{"compound": "a shorted capacitor of polar (Pca21) Hf0.5Zr0.5O2 (001) between Ta-ended TaN(111) electrodes", "system": "8 cation planes thick, ordered alloy, rock-salt TaN strained to fit the film, abrupt single-domain model, polarization counted from cubic fluorite, with 1/2 O added and 1/2 H added for each outermost cation at its top interface, polarized away from the top interface, at the interface that the polarization points away from", "method": "r²SCAN+rVV10", "remark": "not checked against measurements; an electrode reconstructed", "Hf(film)–Ta(electrode) contacts per unit interface area [per nm²]": 12.6, "length of the shortest contact between hafnium in the film and tantalum in the electrode [Å]": 3.20, "mean separation of film Hf and electrode Ta atoms in contact across the interface [Å]": 3.58, "Zr(film)–Ta(electrode) contacts per unit interface area [per nm²]": 12.6, "length of the shortest contact between zirconium in the film and tantalum in the electrode [Å]": 3.23, "mean separation of film Zr and electrode Ta atoms in contact across the interface [Å]": 3.61}